Task: estimate the r²SCAN result for Ta₄SnC₂As [P6̄m2].
Answer: ab-plane electron-phonon resistivity at 300 K 21.32 uOhm cm, c-axis ρe-ph at 300 K 46.18 uOhm cm, λ 0.536 and electronic MFP λe (T = 300 K) 5.623 nm

Task: estimate the AM05 result for NbRu₃ [I4/mmm].
Answer: electronic DOS in a window of about ±0.2 eV centered on the Fermi energy 1.076 states/eV per atom and avg. Fermi velocity vF 4.398 10⁵ m/s

Q: What does PBEsol give for Pb₂MgS₂Se [I4/mmm]?
A: The bulk modulus B is 56 GPa.

Task: estimate the HISS result for Ti₂Cu₃Ag [P6̄m2].
Answer: computed electronic band gap 0.00 eV